1. BaCaV2Ni2Sb4 in C222: r2SCAN meta-GGA mean interatomic distance between calcium and its 20 nearest neighbouring atoms 3.814 Å